Q: What does PBE give for the (110) surface of ZrTi2N3 in I4/mmm (6.5 Å slab)?
A: The density of states within about 0.2 eV of the Fermi level is 0.384 states/eV per atom.